ordered Ga₀.₂Al₀.₈N (space group Immm, no. 71), -3% uniaxial strain along [010] by r2SCAN → lowest optical phonon at the zone centre (negative if imaginary) 154.3 cm⁻¹, mean lattice thermal conductivity at 300 K 31.51 W/(m K), mean lattice thermal conductivity at 300 K with a single isotope of each element 31.74 W/(m K)
zinc-blende InP, +2% biaxial strain in the (110) plane by Vashishta (force field) → lowest optical phonon at the zone centre (negative if imaginary) 297.1 cm⁻¹